Compound, Symmetry, Case, Method, Remark, Result
titanium selenide (TiSe₂), -, freestanding sheet, PBEsol, doubtful, D(E) averaged from about 0.2 eV below to about 0.2 eV above EF 0.305 states/eV per atom
Ba2ZrSnO6, Fm-3m, +3.6% shear strain between [001] and [110], rev-vdW-DF2, doubtful, harmonic average of the effective mass of holes over crystal directions 1.236 m_0